When the (11-20) surface plane of uranium copper phosphide UCu2P2 (space group P-3m1, no. 164) (5.8 Å thick) is calculated with DFT-PBEsol (remark: doubtful), the magnetization M is 0.40 Bohr magnetons per atom.